{"compound": "In2Au4SbAs", "space_group": "I4/mmm", "method": "r2SCAN", "formation energy [eV per atom]": -0.08}
{"compound": "WGe2", "space_group": "I4/mmm", "system": "+3.6% biaxial strain in the (001) plane", "method": "r2SCAN", "density of states within about 0.2 eV of the Fermi level [states/eV per atom]": 0.183, "mean Fermi velocity [10⁵ m/s]": 4.136, "energy relative to the unstrained cell [meV/atom]": 48.04, "mean in-plane stress, positive in tension [GPa]": 13.22}
{"compound": "BaSn2", "space_group": "Pnma", "method": "B3LYP", "remark": "doubtful", "calculated smallest direct gap [eV]": 1.166}
{"compound": "Hf4O4TeS3", "space_group": "Amm2", "method": "r²SCAN+rVV10", "remark": "doubtful: it includes the strain energy of another functional's geometry", "energy relative to the I4mm order with 57% unlike pairs [meV/atom]": 3.320}
{"compound": "GdCoAl5", "space_group": "P4/mmm", "method": "r2SCAN", "net magnetic moment [μB per atom]": 1.01}
{"compound": "AlGa3S4Br4", "space_group": "Cm", "system": "on the lattice of AlGa3S4I4", "method": "r2SCAN", "hole mass (harmonic mean over directions) [m_e]": 1.593}
{"compound": "HfCoNiSi2", "space_group": "Cccm", "method": "r2SCAN", "lattice constant a [Å]": 5.209, "lattice constant b [Å]": 9.646, "lattice constant c [Å]": 5.236, "density [g/cm³]": 8.893, "mean distance to the nearest neighbour [Å]": 2.351}
{"compound": "HfSnS2Te2", "space_group": "Imma", "method": "PBEsol", "density of states within about 0.4 eV of the Fermi level [states/eV per atom]": 0.330}
{"compound": "BaSr2FeO5", "space_group": "Immm", "system": "spins alternating (001) planes", "method": "r2SCAN", "remark": "doubtful", "net magnetic moment [μB per atom]": 0.00}
{"compound": "carbon disulfide", "space_group": "Cmce", "system": "at 3 GPa", "method": "rVV10", "volume [Å³ per atom]": 20.6}
{"compound": "Hf3Fe", "space_group": "Pnma", "method": "r2SCAN", "volume [Å³ per atom]": 19.2}
{"compound": "NiSn", "space_group": "C2/m", "method": "HISS", "density of states within about 0.2 eV of the Fermi level [states/eV per atom]": 0.210}
{"compound": "Sr2FeTaO6", "space_group": "P4/mmm", "system": "+2% biaxial strain in the (001) plane", "method": "PBEsol", "net magnetic moment [μB per atom]": 0.37}
{"compound": "ScRh4Al3", "space_group": "Pmmm", "method": "r2SCAN", "density [g/cm³]": 7.961, "mean distance to the nearest neighbour [Å]": 2.592, "lattice constant a [Å]": 3.073, "lattice constant b [Å]": 4.273, "lattice constant c [Å]": 8.538, "mean distance from the Al site to its 14 nearest neighbours [Å]": 2.796}
{"compound": "TiMnAu6", "space_group": "C2/m", "method": "PET-OMat-S (machine-learned potential)", "bulk modulus [GPa]": 130}
{"compound": "ReSnTeS2Se", "space_group": "Cm", "system": "+1.5% biaxial strain in the (010) plane", "method": "PBEsol", "density of states within about 0.4 eV of the Fermi level [states/eV per atom]": 0.419, "energy relative to the unstrained cell [meV/atom]": 2.572, "mean in-plane stress, positive in tension [GPa]": 1.168}
{"compound": "BaLaAl2O6", "space_group": "P4/mmm", "method": "PET-OMat-S (machine-learned potential)", "elastic constant C44 [GPa]": 95.57, "Poisson's ratio (Hill average)": 0.293, "longitudinal speed of sound in a polycrystal [km/s]": 6.668, "transverse speed of sound in a polycrystal [km/s]": 3.608, "elastic Debye temperature [K]": 527.9}
{"compound": "TaCo", "space_group": "P4/nmm", "method": "WC", "net magnetic moment [μB per atom]": 0.40}
{"compound": "Zr2IrCo", "space_group": "R-3m", "method": "HSE06", "density of states within about 0.4 eV of the Fermi level [states/eV per atom]": 0.347, "largest spin moment on one atom [μB]": 1.889}
{"compound": "TaCoNiTi", "space_group": "F-43m", "method": "LDA", "net magnetic moment [μB per atom]": 0.00}
{"compound": "magnesium titanate", "space_group": "I4/m", "method": "r2SCAN", "remark": "doubtful", "mean electron effective mass [electron masses]": 6.78}
{"compound": "YPt2Sn2", "space_group": "I4/mmm", "method": "HSE06", "remark": "doubtful: it includes the strain energy of another functional's geometry", "formation energy [eV per atom]": -0.79}
{"compound": "HfZr2VN4", "space_group": "Cm", "system": "+0.75% uniaxial strain along [100]", "method": "r2SCAN", "density of states within about 0.4 eV of the Fermi level [states/eV per atom]": 0.273, "largest spin moment on one atom [μB]": 1.877, "energy relative to the unstrained cell [meV/atom]": 0.740, "uniaxial stress, positive in tension [GPa]": 2.887}
{"compound": "Cr8Co", "space_group": "I4/mmm", "method": "MEAM (force field)", "volume [Å³ per atom]": 11.7}
{"compound": "Sr2TeSeV4O16", "space_group": "C2/m", "system": "+1.5% uniaxial strain along [100]", "method": "HSE06", "calculated band gap [eV]": 2.48}
{"compound": "CsRbSn2O3", "space_group": "R-3m", "method": "HSE06", "remark": "doubtful: the k-mesh, or the interpolation on it, may be too coarse", "reflectance at 589 nm [%]": 12.44, "refractive index at 589 nm": 2.059, "extinction coefficient at 589 nm": 0.219}
{"compound": "HfH2Se2", "space_group": "C2/m", "method": "TASK", "remark": "doubtful", "mean electron effective mass [electron masses]": 0.55}
{"compound": "strontium oxide", "space_group": "P63/mmc", "system": "+2% biaxial strain in the (11-20) plane, other dimensions held", "method": "r2SCAN", "remark": "doubtful", "mean electron effective mass [electron masses]": 0.35, "measured": "unstrained SrO (Fm-3m): electron mass 0.77 m_e (polaron, Hall mobility)"}
{"compound": "AgTe2O5", "space_group": "C2/c", "method": "TM", "remark": "doubtful: it includes the strain energy of another functional's geometry", "formation energy [eV per atom]": -0.87}
{"compound": "Sb4TeSe3I4", "space_group": "P3m1", "method": "PET-OMAD-S+D3(BJ) (machine-learned potential)", "formation energy [eV per atom]": -0.43}
{"compound": "Pd12In2AlGa", "space_group": "I4/mmm", "method": "PBEsol", "density of states within about 0.4 eV of the Fermi level [states/eV per atom]": 0.761}
{"compound": "La4ScGa3O12", "space_group": "P-1", "method": "rMS-RPBEl", "remark": "doubtful: it includes the strain energy of another functional's geometry", "formation energy [eV per atom]": -2.76}